Calculated properties

[DFT-r2SCAN] MoNi5Cu2 (space group I4/mmm): V/N = 11 Å^3/atom